DFT results

With LAK on r2SCAN geometries, we obtain for an O atom (bonded to 1 In and 3 Zn; 2.86 Å from the defect) at interstitial H (charge +1; as a hydroxyl; nearest metals Zn at 2.5 Å, Zn at 2.5 Å, In at 2.8 Å, In at 2.9 Å and In at 3.1 Å) in amorphous In-Zn oxide (In:Zn = 1:1) (remark: such values missed their lab check; a learned potential made the glass) a quadrupole coupling C_Q of ¹⁷O of -2.20 MHz.

Calculations on interstitial H in amorphous In-W oxide (In:W = 14:1) (156-atom sample no. 1, Fermi level at the conduction band minimum, against ½H2) with HSE06 (relaxed in HSE06) (remark: a learned potential made the glass; not checked against measurements; includes a lasting rearrangement of the glass) yield a formation energy at the most stable site (charge -1, as a hydroxyl beside two trapped electrons) of 0.42 eV.

Calculations on an H atom (of a hydroxyl; nearest O at 0.974 and 1.85 Å; its O has Zn at 1.96 Å (which has 4 O), Zn at 1.96 Å (5 O)) at interstitial H (charge -1; as a hydroxyl; nearest metals Zn at 2.4 Å, Zn at 2.4 Å, Zn at 2.6 Å, Zn at 2.7 Å and In at 2.7 Å) in amorphous oxide with a metal composition of In:Ga:Zn = 1:3:6 with HSE06 on r2SCAN geometries (remark: such values missed their lab check, which had only other elements; a learned potential made the glass; it may ionize in a larger cell; metals trap two of the electrons, and in HSE06 such forms are almost never as stable as charge +1) yield a quadrupole coupling C_Q of ²H of 0.263 MHz and a field-gradient asymmetry η of 0.04.

Calculations on Mn-for-Al substitution at the Σ5 (310)[001] symmetric tilt grain boundary in RhAl of CsCl type (one solute atom per 0.84 nm²) with DFT (PBEsol) (remark: not checked against measurements) yield a Rice-Wang change in the work of separation per solute atom (negative if embrittling) (solute at its most stable site on either fracture surface) of 0.21 eV.

Calculations on a free-standing (110) nanofilm (thickness 1.87 nm) of Ta (#229) (8 atomic layers, 300 K, current along [1-1-1]) with PBEsol + non-self-consistent spin-orbit coupling on rescaled r2SCAN geometries (remark: not checked against measurements) yield a ballistic conductance per width (Fermi level shifted by -0.2 eV) of 35.2 G₀/nm, a ballistic conductance per width (Fermi level shifted by -0.1 eV) of 34.1 G₀/nm, a ballistic conductance per width (Fermi level shifted by +0.1 eV) of 31.7 G₀/nm and a ballistic conductance per width (Fermi level shifted by +0.2 eV) of 29.9 G₀/nm.

With r2SCAN+rVV10, we obtain for bis(cyclopentadienyl)ruthenium adsorbed on a full inhibitor layer of ethanol (bound by EtOH → C2H5O* + ½ H2; 4.7 per nm²), less one molecule per cell, on clean Cu(111) (1.48 nm² cell) a shortest distance from the molecule's H to the surface's Cu of 2.65 Å, a height of the precursor's Ru above the undisturbed layer's top heavy atom of 1.3 Å and a net Bader charge of the adsorbed molecule of -0.03 e.

Calculations on TiP-type ZrAs (r2SCAN structure) with hybrid DFT (HSE06) yield a product ρλ of resistivity and mean free path (constant mean free path, along a) of 24.9 ×10⁻¹⁶ Ω m², a product ρλ of resistivity and mean free path (constant mean free path, along c) of 39.3 ×10⁻¹⁶ Ω m² and a product ρλ of resistivity and mean free path (constant mean free path, from the conductivity's mean over directions) of 28.4 ×10⁻¹⁶ Ω m².

Calculations on the reaction Cu(CH3COO)* + H* (on O) → Cu vacancy holding 1 H + Cu(CH3COO)(g) at a top Cu atom (originally bonded to 1 O) on bare Cu2O(111) (1.24 nm² cell) with r2SCAN+rVV10 (remark: not checked against measurements; a state may be metastable; another spin state is close in energy; its electronic state is in doubt) yield a desorption energy of the etch product of 3.87 eV.

Calculations on a rutile TiO<sub>2</sub> supercell (8 formula units) with 1 Pb substituting for Ti and 2 F for O (lowest arrangement found, stress-free, space group Imm2, the ideal rutile cell's axes a ≤ b, single domain at 0 K and fixed strain) with DFT (PBEsol) (remark: the same calculation in r2SCAN+rVV10 missed its lab check; undoped rutile TiO2 comes out much too soft) yield a lowest principal static permittivity of 15.0, a middle principal static permittivity of 36.3 and a highest principal static permittivity of 57.9.

With scalar-relativistic Hartree-Fock, we obtain for an isolated Rh⁰–Ag⁰ atom pair (lowest electronic state found, head-on collision, by centre-of-mass energy) (remark: not checked against measurements) a distance of closest approach (at 1 eV) of 2.209 Å, a distance of closest approach (at 3 eV) of 2.024 Å, a distance of closest approach (at 10 eV) of 1.763 Å, a distance of closest approach (at 30 eV) of 1.485 Å, a distance of closest approach (at 100 eV) of 1.183 Å and a distance of closest approach (at 300 eV) of 0.931 Å.

Calculations on the La<sub>Zn</sub> defect in ZnInGaO<sub>4</sub> (#160) with HSE06 + a hydrogenic model with r2SCAN's band mass (remark: less sure for a partly filled d or f shell; the host's gap may be too narrow; this method missed its lab check) yield a transition level above valence band (+1/0) of 3.01 eV and a transition level below conduction band (+1/0) of 0.03 eV.

Calculations on single Ni atom on S-deficient freestanding monolayer 1H-WS<sub>2</sub>, one S atom removed from the top surface (where it lands from above, in a periodic sheet of 80 atoms) with r2SCAN+rVV10 yield a highest filled level relative to the vacuum (on the atom's side) of -5.76 eV and a lowest empty level relative to the vacuum (on the atom's side) of -4.23 eV.

Calculations on SiCl<sub>2</sub>(NH<sub>3</sub>)(g) dissociating to SiCl<sub>2</sub>(g) and NH<sub>3</sub>(g) with B2GP-PLYP-D3(BJ)//ωB97X-D3(BJ) (remark: not checked against measurements) yield a bond dissociation energy at 0 K of 0.86 eV.

With r2SCAN+rVV10, we obtain for a Hf atom (in C6H17HfN2; bonded to H and 2 N, and to 2 O of the surface) of the adsorbed product of the step O-Hf(NEtMe)3* + H2 → O-HfH(NEtMe)2* + HNEtMe (earlier: Hf(NEtMe)4 binds at O-H and loses NEtMe as HNEtMe) on (101)-oriented α-cristobalite SiO<sub>2</sub> with a single-silanol surface concentration of 4.9 × 10¹⁴ cm⁻² (coverage 0.61 per nm²) (remark: the product may have lower forms) a bond length Hf-H of 1.89 Å, a shortest bond length Hf-N of 2.01 Å, a longest bond length Hf-N of 2.02 Å, a shortest bond length Hf-O (to the surface) of 1.96 Å, a longest bond length Hf-O (to the surface) of 2.52 Å and a height above the adsorbate-free surface's top heavy atom of 1.3 Å.

With LAK + Boltzmann transport with a constant mean free path, we obtain for CaCd<sub>2</sub> (#74) (r2SCAN structure, axes a < b < c) (remark: the same calculation in r2SCAN missed its lab check; a component's sign depends on the scattering that is assumed) an ordinary weak-field Hall coefficient at 295 K (negative if electron-like) (field along a) of 0.617 ×10⁻¹⁰ m³/C, an ordinary weak-field Hall coefficient at 295 K (negative if electron-like) (field along b) of -0.042 ×10⁻¹⁰ m³/C, an ordinary weak-field Hall coefficient at 295 K (negative if electron-like) (field along c) of -0.201 ×10⁻¹⁰ m³/C and an ordinary weak-field Hall coefficient at 295 K (negative if electron-like) (averaged over directions) of 0.125 ×10⁻¹⁰ m³/C.

Calculations on wurtzite AlN with an In cation site fraction of 8.33% and every dopant column along c fully occupied (stress-free, Al44In4N48 cell, lowest unconstrained path found for polarization reversal in 48 formula units) with DFT (r2SCAN) (remark: not checked against measurements) yield a switching barrier of 88.9 meV per formula unit.

With B2GP-PLYP-D3(BJ)//ωB97X-D3(BJ), we obtain for the electron-induced loss of a singly charged hydrogen cation from gas-phase SbH<sub>2</sub>(SiH<sub>3</sub>) leaving neutral SbH(SiH<sub>3</sub>) and 2 free electrons (remark: not checked against measurements) a thermochemical threshold energy at 0 K of 16.26 eV.

With B2GP-PLYP-D3(BJ)//ωB97X-D3(BJ), we obtain for the fragmentation of an isolated Rh(PF<sub>3</sub>)<sub>4</sub> molecule into Rh(PF<sub>3</sub>)<sub>3</sub>⁻ and PF<sub>3</sub> upon electron attachment (remark: not checked against measurements) a thermochemical threshold energy at 0 K of -2.01 eV.

Calculations on gaseous GaH2Br (name: bromodihydridogallium) with ωB97X-D3(BJ) yield a Ga-H distance (center to ligand) of 1.553 Å, a Ga-Br distance of 2.285 Å, a Br-Ga-H angle of 116 degrees and a H-Ga-H angle of 128 degrees.

With r2SCAN+rVV10, we obtain for a T-phase (P42/nmc) ZrO<sub>2</sub> (001) film with 6 layers of metal ions and vacuum on both sides (indexed on a 3.6 × 3.6 × 5.2 Å cell, in-plane lattice relaxed, with areas as cut, bare) (remark: not checked against measurements; the film left that phase as it relaxed, and what it became depends on the search) a mean cation Bader charge in cation layer 1 (counted from the surface, mean of both faces) of 2.62 e, a mean cation Bader charge in cation layer 2 (counted from the surface, mean of both faces) of 2.66 e and a mean cation Bader charge in cation layer 3 (counted from the surface, mean of both faces) of 2.67 e.

With transition-state theory on r2SCAN-D4//ωB97M-V, we obtain for the gas-phase reaction Si2H6 → SiH2 + SiH4 (remark: not checked against measurements; the saddle lies below the separated products) a log10 of the high-pressure rate constant in s⁻¹ (200 °C) of -10.2, a log10 of the high-pressure rate constant in s⁻¹ (300 °C) of -5.5 and a log10 of the high-pressure rate constant in s⁻¹ (400 °C) of -2.2.

Calculations on an O atom (bonded to 1 Ga and 2 Zn; 3.08 Å from the defect) at an O vacancy holding one H (charge +1; as H on metal; the missing O was bonded to 2 In and 1 Zn; nearest metals In at 1.9 Å, In at 2.2 Å, Zn at 3.0 Å, Ga at 3.2 Å and In at 3.7 Å) in amorphous In-Ga-Zn oxide (In:Ga:Zn = 3:1:1) with DFT (r2SCAN) (remark: not checked against measurements; a learned potential made the glass; includes a lasting rearrangement of the glass; without the cell's charged background, about 0.2 eV higher per unit of positive charge; with the core hole its sign may differ) yield an initial-state O 1s binding-energy shift (relative to its element's mean in the defect-free film) of 0.11 eV and an initial-state O 1s binding-energy shift (relative to the same atom without the defect) of 0.23 eV.

Calculations on the gas-phase dissociative ionization e⁻ + GaH2Me → GaH2 + CH3⁺ + 2 e⁻ with CCSD(T)//ωB97X-D3(BJ) (remark: not checked against measurements) yield a thermochemical threshold energy at 0 K of 13.04 eV.

Calculations on gaseous Co(HCOO)(CO)2 with ωB97M-V//ωB97X-D3(BJ) (remark: the singlet is spin-contaminated, so the true gap may be twice this) yield an energy of the singlet relative to the triplet of 29.4 kJ/mol.